Calculated properties

## MgSn(AsO4)2 (C2/m)
r2SCAN shifted to the HSE06 gap results
refractive index n along [010] at λ = 589 nm: 1.79
n (λ = 589 nm, E at 20° to a): 1.79
RI at 589 nm (21° from the c axis): 1.84

## RbK2YF6 (P21/c)
r2SCAN meta-GGA results
mh* (2° from c*): 13 m0
effective hole mass parallel to b: 25 m0
hole band mass in a direction inclined at 2° to [100]: 36 m0

## ZnIrF6 (P-31c)
r2SCAN meta-GGA results
AFM ordering temperature (TN): 2.5 K
mean-field transition temperature TMF: 11 K
asymptotic Curie temperature: -10 K
bandwidth of spin-wave excitations: 6.0 meV
largest spin-wave velocity: 3.9 km/s
min. magnon speed: 0.50 km/s

## C2H9MnNO7P2 (Cc)
r2SCAN+U+rVV10 results
magnitude of e²qQ/h at the Mn site: 21.2 MHz
maximum manganese nuclear quadrupole resonance (NQR) frequency: 5.86 MHz

## YNbFe10 (Pmmm)
r2SCAN meta-GGA results
magnetic moment at the Y site: -0.33 μB
magnetic moment at the Nb site: -1.00 μB

## DyHoCBr2 (P3m1)
r2SCAN+rVV10 results
VB1–VB2 splitting: 0.00 eV

## Ta5S8 (C2/m)
r2SCAN+rVV10 results
N(EF): 0.19 per eV per atom

## C14H18Cl4 (P21/c)
r2SCAN+rVV10 results
mean net atomic charge of C from Bader analysis: 0.02 e
mean net atomic charge of H from Bader analysis: 0.06 e
mean net atomic charge of Cl from Bader analysis: -0.32 e

## LaRh4Ir2 (I4/mmm)
r2SCAN meta-GGA results
DOS at the Fermi level (SOC included): 1.26 per eV per atom
atomization energy per atom with SOC: 5.67 eV/atom

## ZnIn4 (I4/m)
r2SCAN meta-GGA results
N(EF): 0.41 per eV per atom

## LaNi2GeP (P4/nmm)
r2SCAN meta-GGA results
free-carrier plasma frequency: 4.33 eV
vF,rms: 4.84 ×10⁵ m/s
bulk resistivity × electron mean free path: 13.6 ×10⁻¹⁶ Ω m²
minimum plasma energy ħω_p: 3.64 eV
maximum Drude plasma frequency: 4.63 eV
figure of merit ρλ along the optimal transport axis: 11.7 ×10⁻¹⁶ Ω m²

## MgSnN2 (magnesium tin nitride) (Pna21)
r2SCAN meta-GGA results
electron mass parallel to the c-axis: 0.18 m0
me* along a: 0.20 m0
electron effective mass along b: 0.20 m0